Calculated properties

- amorphous In-Zn oxide (In:Zn = 2:1), O atom (bonded to 3 In and 1 Zn at 2.00 to 2.30 Å), defect-free, quenched sample 8: r²SCAN with semicore states (remark: such values missed their lab check; a learned potential made the glass) ¹⁷O quadrupole coupling C_Q (eQV_zz/h) 1.79 MHz
- a-InGaZnO (In:Ga:Zn = 4:1:1), O atom (bonded to 3 In; 3.18 Å from the defect) at interstitial H (charge -1; as H on metal; nearest metals Zn at 1.7 Å, In at 1.8 Å, Ga at 2.8 Å, In at 3.3 Å and In at 3.4 Å): LAK on r²SCAN geometries (remark: such values missed their lab check; a learned potential made the glass; usually not the lowest form at this charge) ¹⁷O quadrupole coupling C_Q (eQV_zz/h) 5.09 MHz
- amorphous In-Ga oxide (In:Ga = 1:5), O atom (bonded to 1 In and 3 Ga at 1.87 to 2.60 Å), defect-free, quenched sample 6: r²SCAN with semicore states (remark: such values missed their lab check; a learned potential made the glass) ¹⁷O quadrupole coupling C_Q (eQV_zz/h) 5.33 MHz
- non-crystalline In-Zn oxide of metal composition In:Zn = 5:1, O atom (bonded to 4 In; 2.91 Å from the defect) at an O vacancy holding one H (charge +1; as H on metal; the missing O was bonded to 3 In; nearest metals In at 1.9 Å, In at 2.0 Å, In at 2.1 Å, In at 3.6 Å and In at 3.7 Å): LAK on r²SCAN geometries (remark: such values missed their lab check; a learned potential made the glass; the sign means little, as η is near 1) ¹⁷O quadrupole coupling C_Q (eQV_zz/h) -2.75 MHz
- a-InGaZnO (In:Ga:Zn = 3:1:1), O atom (of a hydroxyl; neighbours In at 2.12 Å (which has 6 O), In at 2.28 Å (5 O); H at 0.984 Å; 0.98 Å from the defect) at interstitial H (charge -1; as a hydroxyl; nearest metals Ga at 2.4 Å, In at 2.5 Å, In at 2.6 Å, Ga at 2.9 Å and In at 3.1 Å): LAK on r²SCAN geometries (remark: such values missed their lab check; a learned potential made the glass; it may ionize in a larger cell; metals trap two of the electrons, and in HSE06 such forms are almost never as stable as charge +1; includes a lasting rearrangement of the glass; the sign means little, as η is near 1) ¹⁷O quadrupole coupling C_Q (eQV_zz/h) -4.74 MHz, EFG asymmetry parameter η 0.84
- non-crystalline In-Ga oxide of metal composition In:Ga = 2:1, O atom (bonded to 4 In at 2.10 to 2.31 Å), pristine structure from quench run 5: r²SCAN with semicore states (remark: such values missed their lab check; a learned potential made the glass; the sign means little, as η is near 1) ¹⁷O quadrupole coupling C_Q (eQV_zz/h) -2.32 MHz
- amorphous In-Ga-Zn oxide (In:Ga:Zn = 1:1:2), O atom (bonded to 2 In and 1 Zn at 1.96 to 2.07 Å), defect-free, quenched sample 8: LAK on r²SCAN geometries (remark: such values missed their lab check; a learned potential made the glass) ¹⁷O quadrupole coupling C_Q (eQV_zz/h) 3.56 MHz
- a-InGaZnO (In:Ga:Zn = 2:3:1), O atom (bonded to 1 In and 2 Ga at 1.84 to 2.07 Å), pristine structure from quench run 6: r²SCAN with semicore states (remark: such values missed their lab check; a learned potential made the glass) ¹⁷O quadrupole coupling C_Q (eQV_zz/h) 5.40 MHz
- non-crystalline In-Zn oxide of metal composition In:Zn = 1:5, O atom (bonded to 4 Zn at 1.95 to 2.00 Å), pristine structure from quench run 5: r²SCAN with semicore states (remark: such values missed their lab check; a learned potential made the glass) ¹⁷O quadrupole coupling C_Q (eQV_zz/h) 1.16 MHz
- a-InGaZnO (In:Ga:Zn = 2:1:3), O atom (bonded to 1 In and 3 Zn; 2.95 Å from the defect) at an O vacancy holding one H (charge +1; as H on metal; the missing O was bonded to 4 In; nearest metals In at 2.1 Å, In at 2.2 Å, In at 2.4 Å, In at 2.7 Å and Zn at 3.0 Å): r2SCAN (remark: such values missed their lab check; a learned potential made the glass) ¹⁷O quadrupole coupling C_Q (eQV_zz/h) 1.92 MHz, EFG asymmetry parameter η 0.81
- amorphous In-Zn oxide (In:Zn = 1:3), O atom (bonded to 2 In and 2 Zn; 2.50 Å from the defect) at an O vacancy holding two H (charge +2; as one H on metal and a hydroxyl; the missing O was bonded to 3 In and 1 Zn; nearest metals Zn at 1.7 Å, In at 2.0 Å, In at 2.6 Å, In at 3.0 Å and In at 3.6 Å): HSE06 on r²SCAN geometries (remark: such values missed their lab check; a learned potential made the glass) ¹⁷O quadrupole coupling C_Q (eQV_zz/h) -2.75 MHz
- non-crystalline Ga-Zn oxide of metal composition Ga:Zn = 1:5, O atom (bonded to 4 Zn at 1.95 to 2.08 Å) (the higher in coupling of 2 such), pristine structure from quench run 4: r²SCAN with semicore states (remark: such values missed their lab check; a learned potential made the glass) ¹⁷O quadrupole coupling C_Q (eQV_zz/h) 2.21 MHz